Computed values

1. LiSrAs (P6̄m2): GGA-PBEsol bulk modulus 41 GPa
2. calcium indate (Fd3̄m): r²SCAN lattice constant a 9.280 Å, density 5.547 g/cm³, mean distance to the nearest neighbour 2.203 Å, mean distance from O to its 4 nearest neighbours 2.207 Å
3. GaB₂P₂Sb (P3m1): sX-LDA theoretical band gap 0.55 eV
4. Ca₂Rh₃Zn (R3̄m): PET-OMat-S (machine-learned potential) elastic constant C44 32.28 GPa, Poisson's ratio (Hill average) 0.324, longitudinal speed of sound in a polycrystal 4.753 km/s, transverse speed of sound in a polycrystal 2.428 km/s, elastic Debye temperature 308.0 K
5. InB₃P₂Sb₂ (P4̄m2): r²SCAN volume 18.1 Å³ per atom
6. AlInNb₂O₈ (Cm): HSE06+BSE binding energy of the lowest direct exciton 1.089 eV, energy of the lowest bright exciton 4.544 eV, refractive index at 589 nm with excitons 2.125
7. Ta4Pd3Pt3 (Cmmm): LDA (remark: doubtful: it includes the strain energy of another functional's geometry) energy of mixing from Ta2Pd3 and Ta2Pt3 in the I4/mmm structure -8.593 meV/atom
8. Ba2Te2SeS (P1): HSE (remark: doubtful: the k-mesh, or the interpolation on it, may be too coarse) theoretical band gap 1.10 eV